With spin-polarised G0W0@HSE06 (with r2SCAN+U's spin-orbit coupling added), we obtain for Cu2CoO2 (Cccm, no. 66) (start: HSE06) a G0W0(HSE06) quasiparticle gap including SOC of 3.03 eV, a splitting between majority- and minority-spin CBMs (HSE06-based G0W0, SOC included) of 0.00 eV and an energy of the lowest unoccupied d state above the CBM (G0W0 on HSE06, with SOC) of 0.00 eV.
With spin-polarised G0W0@HSE06 (with r2SCAN+U's spin-orbit coupling added), we obtain for CuMgMnGaO4 (I-4) (start: HSE06) a G0W0(HSE06) quasiparticle gap including SOC of 1.79 eV, a splitting between majority- and minority-spin CBMs (HSE06-based G0W0, SOC included) of 0.00 eV and an energy of the lowest unoccupied d state above the CBM (G0W0 on HSE06, with SOC) of 3.69 eV.